Computed values

| crystal | system | functional | remark | result |
|---|---|---|---|---|
| a shorted capacitor of tetragonal (P4mm) PbTiO3 (001) between RuO2-ended SrRuO3(001) electrodes | 17 cation planes thick, ending in PbO, at -3% biaxial strain, cubic perovskite SrRuO3 strained to fit the film, abrupt single-domain model, at the interface that the polarization points toward | r2SCAN+rVV10 | not checked against measurements | out-of-plane separation Δz between the film's outermost cations and the electrode's terminating plane 1.71 Å; buckling Δz of the first electrode plane 0.24 Å; areal charge density σ of the nearer electrode half from Bader analysis -3.76 e/nm²; mean QTAIM charge of the outermost O atoms in the film -1.18 e; signed distance from the film's outermost cation plane to its outermost oxygen atom (outward positive) -0.49 Å |
| tetragonal P4mm KNbO₃(001) ferroelectric capacitor with Pd(001) electrodes under short-circuit boundary conditions | 16 cation planes thick, ending in NbO2 below and KO above, fcc Pd strained to fit the film, abrupt single-domain model, polarized toward the top interface, at the interface that the polarization points away from | r2SCAN+rVV10 | not checked against measurements | out-of-plane separation Δz between the film's outermost cations and the electrode's terminating plane 2.29 Å; buckling Δz of the first electrode plane 0.00 Å; areal charge density σ of the nearer electrode half from Bader analysis 0.01 e/nm²; mean QTAIM charge of the outermost O atoms in the film -1.17 e; signed distance from the film's outermost cation plane to its outermost oxygen atom (outward positive) 0.10 Å |
| shorted capacitor of monoclinic (P21/c) ZrO2 (001) between Ti-ended TiN(111) electrodes | 8 cation planes thick, clamped to the polar phase's lattice, twofold axis a along the polar phase's long axis, rock-salt TiN strained to fit the film, abrupt single-domain model, at the narrower of its two interfaces | r2SCAN+rVV10 | not checked against measurements; the film reconstructed here | out-of-plane separation Δz between the film's outermost cations and the electrode's terminating plane 2.67 Å; buckling Δz of the first electrode plane 0.16 Å; areal charge density σ of the nearer electrode half from Bader analysis 5.93 e/nm²; mean QTAIM charge of the outermost O atoms in the film -1.42 e; signed distance from the film's outermost cation plane to its outermost oxygen atom (outward positive) 1.49 Å |
| short-circuited Re(0001)/ZrO₂(001)/Re(0001) capacitor with a polar Pca2_1 film | 8 cation planes thick, hcp Re strained to fit the film, abrupt single-domain model, polarization counted from cubic fluorite, at the interface that the polarization points toward | r2SCAN+rVV10 | not checked against measurements; the electrode is strained by up to 6.0% | out-of-plane separation Δz between the film's outermost cations and the electrode's terminating plane 2.56 Å; buckling Δz of the first electrode plane 0.08 Å; areal charge density σ of the nearer electrode half from Bader analysis -1.05 e/nm²; mean QTAIM charge of the outermost O atoms in the film -1.24 e; signed distance from the film's outermost cation plane to its outermost oxygen atom (outward positive) 0.39 Å |
| a shorted capacitor of tetragonal (P4mm) KNbO3 (001) between Ir(001) electrodes | 17 cation planes thick, ending in KO, fcc Ir strained to fit the film, abrupt single-domain model, at the interface that the polarization points away from | r2SCAN+rVV10 | not checked against measurements | out-of-plane separation Δz between the film's outermost cations and the electrode's terminating plane 2.58 Å; buckling Δz of the first electrode plane 0.28 Å; areal charge density σ of the nearer electrode half from Bader analysis 1.60 e/nm²; mean QTAIM charge of the outermost O atoms in the film -1.08 e; signed distance from the film's outermost cation plane to its outermost oxygen atom (outward positive) 0.46 Å |
| shorted parallel-plate capacitor made of (0001)-oriented WZ GaN and (111)-oriented, titanium-terminated TiC electrodes | 8 cation planes thick, rock-salt TiC strained to fit the film, abrupt single-domain model, at the interface that the polarization points toward | r2SCAN+rVV10 | not checked against measurements; the film reconstructed here | out-of-plane separation Δz between the film's outermost cations and the electrode's terminating plane 2.41 Å; buckling Δz of the first electrode plane 0.00 Å; areal charge density σ of the nearer electrode half from Bader analysis 8.28 e/nm²; mean QTAIM charge of the outermost N atoms in the film -1.71 e; signed distance from the film's outermost cation plane to its outermost nitrogen atom (outward positive) 0.99 Å |
| short-circuited W(110)/HfO₂(001)/W(110) capacitor with a monoclinic (P21/c) film | 8 cation planes thick, clamped to the polar phase's lattice, twofold axis a along the polar phase's long axis, bcc W strained to fit the film, abrupt single-domain model, at the wider of its two interfaces | r2SCAN+rVV10 | not checked against measurements; the film reconstructed here | out-of-plane separation Δz between the film's outermost cations and the electrode's terminating plane 2.76 Å; buckling Δz of the first electrode plane 0.28 Å; areal charge density σ of the nearer electrode half from Bader analysis 1.41 e/nm²; mean QTAIM charge of the outermost O atoms in the film -1.27 e; signed distance from the film's outermost cation plane to its outermost oxygen atom (outward positive) 1.15 Å |
| a shorted capacitor of wurtzite AlN (0001) between Ti-ended TiN(111) electrodes | 16 cation planes thick, rock-salt TiN strained to fit the film, abrupt single-domain model, at the interface that the polarization points toward | r2SCAN+rVV10 | not checked against measurements; the film reconstructed here | out-of-plane separation Δz between the film's outermost cations and the electrode's terminating plane 2.26 Å; buckling Δz of the first electrode plane 0.00 Å; areal charge density σ of the nearer electrode half from Bader analysis 4.59 e/nm²; mean QTAIM charge of the outermost N atoms in the film -2.41 e; signed distance from the film's outermost cation plane to its outermost nitrogen atom (outward positive) -0.63 Å |